Task: estimate the r²SCAN+rVV10 result for a (110)-oriented Ni<sub>2</sub>AgAl<sub>3</sub> surface (P4/mmm) (8.1 Å thin film).
Answer: surface formation energy 1.71 J/m2

Task: estimate the PBEsol result for MgHgZn<sub>6</sub>S<sub>4</sub>Se<sub>4</sub> (Fmm2) (remark: doubtful).
Answer: static ε<sub>r</sub> 10.5

Task: estimate the r²SCAN+D3(BJ) result for InAl<sub>4</sub>GaSe<sub>5</sub>S (Cm) (remark: doubtful).
Answer: conduction-band effective mass 0.43 m_e

Task: estimate the TASK result for a freestanding sheet of ZrPt<sub>2</sub>Se<sub>5</sub>Te (Cm) (3-layer-thick film) (remark: doubtful).
Answer: EA 4.19 eV

Q: What does HSE06 give for a substitutional N impurity at the O site (NO) in ilmenite NiTiO<sub>3</sub> (R-3) (substituted fraction x = 1/24) (remark: not the ground state; doubtful)?
A: The calculated largest spacing between adjacent energy levels near the Fermi level is 1.591 eV.

Task: estimate the HSE06 result for a (11-20)-oriented InAlAsSb surface (P3m1) (8.6 Å thin film).
Answer: average nearest-neighbor distance ⟨d<sub>NN</sub>⟩ 2.571 Å, geometric slab thickness excluding atomic radii 7.628 Å and min. internuclear distance 2.407 Å

Task: estimate the PBEsol result for Hf3RhCu2Al3 (P31m).
Answer: DOS within ~0.4 eV of E<sub>F</sub> 0.650 states/eV per atom

Q: What does r²SCAN give for a substitutional Ba impurity at the Cs site (BaCs) in CsAgCl<sub>3</sub> (I4/mmm) (substituted fraction x = 1/6)?
A: The lattice constant a is 7.277 Å, the c-axis length is 10.30 Å and the lattice volume change on a per-atom basis is -1.702 %.

Task: estimate the HSE06 result for a neutral missing B atom (VB) in Zr<sub>4</sub>BN<sub>3</sub> (Pm-3m) (32-atom host supercell, chemical potentials taken from the elemental phases) (remark: doubtful: it includes the strain energy of another functional's geometry).
Answer: formation energy E<sub>f</sub> 0.74 eV

Q: What does HSE06 give for neutral interstitial O (O<sub>i</sub>) in V<sub>5</sub>B<sub>2</sub>Ge (I4/mcm) (32 atoms/cell)?
A: The DOS within ~0.4 eV of E<sub>F</sub> is 0.300 states/eV per atom.

Task: estimate the HSE06 result for Rh<sub>4</sub>Zn<sub>2</sub>SnSi (P4/mmm).
Answer: DOS within ~0.4 eV of E<sub>F</sub> 0.254 states/eV per atom

Q: What does optB88-vdW give for a neutral missing Mo atom (VMo) in TiMo<sub>2</sub>Ge<sub>6</sub> (C222) (36 atoms/cell)?
A: The DOS within ~0.4 eV of E<sub>F</sub> is 0.423 states/eV per atom.

Task: estimate the PET-MAD-S 1.6 (machine-learned potential) result for Ba<sub>2</sub>H<sub>2</sub>BrCl<sub>3</sub> (Pm).
Answer: formation energy per atom -2.15 eV/atom

Task: estimate the PBEsol result for a (10-10)-oriented ThPtIn surface (P-62m) (19.5 Å thin film).
Answer: electron work function 3.27 eV

Task: estimate the PET-OMat-S (machine-learned potential) result for HfTiMnRh (P4mm).
Answer: lowest ω<sub>opt</sub>(Γ) (< 0 if imaginary) 109.9 cm^-1

Task: estimate the PBEsol result for a (100)-oriented Pb<sub>3</sub>Sn<sub>2</sub>S<sub>4</sub>Se surface (I4mm) (4.2 Å thin film).
Answer: IP 4.76 eV

Q: What does HSE06 give for neutral interstitial Kr (Kr<sub>i</sub>) in TlSnCl<sub>3</sub> (P-1) (30-atom host supercell, chemical potentials taken from the elemental phases) (remark: doubtful: it includes the strain energy of another functional's geometry)?
A: The formation energy E<sub>f</sub> is 1.36 eV.

Q: What does PBEsol give for a substitutional Hg impurity at the Al site (HgAl) (14-fold site) in ScTiCu<sub>4</sub>Al<sub>2</sub> (P4/mmm) (substituted fraction x = 1/8)?
A: The energy of substitution is 0.63 eV.

Task: estimate the r²SCAN-L result for a substitutional Sr impurity at the Ba site (SrBa) in Ba<sub>2</sub>Pd<sub>3</sub>AuIn<sub>4</sub> (C222) (substituted fraction x = 1/6).
Answer: DOS within ~0.4 eV of E<sub>F</sub> 0.557 states/eV per atom

Task: estimate the HSE06 result for a (11-20)-oriented NaAcPo<sub>2</sub> surface (R-3m) (9.6 Å thin film).
Answer: surface formation energy 0.48 J/m2

Task: estimate the GFN1-xTB (tight binding) result for neutral Se on the S site (SeS) (site 3 of 3) in WMo<sub>3</sub>S<sub>3</sub>Se<sub>5</sub> (P1) (24 atoms/cell) (remark: doubtful: it relaxed to a cell whose proportions differ from the given one's by over 8%).
Answer: calculated largest spacing between adjacent energy levels near the Fermi level 1.180 eV and calculated HOMO-LUMO gap 1.180 eV

Q: What does r²SCAN+rVV10 give for V substituting for Sn in NbSnS2Se2 (P-3m1) (1 in 4)?
A: The DOS within ~0.4 eV of E<sub>F</sub> is 0.361 states/eV per atom and the highest spin moment of any atom is 1.586 μ_B.

Q: What does rev-vdW-DF2 give for GaBiSe<sub>2</sub>Te (P3m1)?
A: The volume per atom is 27.2 Å^3/atom.

Q: What does r²SCAN give for SrCaTi<sub>2</sub>O<sub>6</sub> (I-42m)?
A: The formation energy per atom is -3.48 eV/atom.